r2SCAN meta-GGA predicts that wurtzite AlN co-doped with Mg (16.7% of cation sites) and Hf (16.7% of cation sites) ((0001) film at -3% biaxial strain, one quasi-random Al32Mg8Hf8N48 cell, uniform polarization reversal through the layered hexagonal structure) (remark: the same calculation in r2SCAN+rVV10 missed its lab check; real films switch at far lower fields) has an ideal coercive field from the steepest point of the switching energy profile, forward of 38.3 MV/cm and an intrinsic switching field from the maximum slope of the energy path, backward of 38.0 MV/cm.

LAK on r²SCAN geometries gives an O atom (bonded to 1 Ga and 3 Zn at 1.89 to 2.02 Å) in amorphous Ga-Zn mixed oxide with a molar Ga-to-Zn ratio of 1:1 (defect-free, quenched sample 8) (remark: such values missed their lab check; a learned potential made the glass) a C_Q(¹⁷O) of -2.55 MHz.

LAK on r²SCAN geometries gives an O atom (bonded to 1 In, 2 Ga and 1 Zn; 2.39 Å from the defect) at an O vacancy with one H 2.8 Å away (charge -1; as H on metal; the missing O was bonded to 2 In, 1 Ga and 1 Zn; the metals nearest to the vacant site are In at 1.5 Å, In at 2.1 Å, Zn at 2.2 Å, Ga at 2.2 Å and Ga at 3.4 Å) in amorphous In-Ga-Zn oxide (In:Ga:Zn = 3:1:2) (remark: such values missed their lab check; a learned potential made the glass; metals trap two of the electrons, and in HSE06 such forms are almost never as stable as charge +1; the sign means little, as η is near 1) a C_Q(¹⁷O) of 2.42 MHz.

r²SCAN+rVV10 predicts that the band of the rock of CH3 bonded to N (mixed with the antisymmetric N-C stretch of CH3 bonded to N; the 3rd highest in wavenumber of 4 such; one mode per cell) at the reacting site after the step SiMe3(NMe2) → SiMe3* + NMe2* on bare hexagonal La2O3(0001) (1.2 nm² cell) (remark: such values missed their lab check in r2SCAN+rVV10; the product may have lower forms) has a harmonic frequency of 1054 cm-1 and a harmonic frequency ω of the deuterated analog (D for H) of 821 cm-1.